Task: estimate the LAK with a full core hole on r2SCAN geometries result for an O atom (neighbours Ga at 1.85 Å (which has 4 O), In at 2.13 Å (5 O), In at 2.22 Å (6 O)) in amorphous InGaZnO4 (defect-free, quenched sample 1, rearranged to a lower form, 1 eV broadening, energy scale calibrated to ZnO's measured peak) (remark: such values missed their lab check; a learned potential made the glass).
Answer: photon energy at which the O K-edge absorption cross section first reaches 0.25 Mb 531.45 eV, center of gravity of the O K-edge absorption from 528 to 548 eV 538.33 eV, energy of the 1st of 3 peaks in the oxygen K-edge X-ray absorption spectrum 533.1 eV, energy of the 2nd of 3 peaks in the O K-edge XANES 535.7 eV and energy position of peak 3 of 3 in the O K-edge absorption spectrum 539.5 eV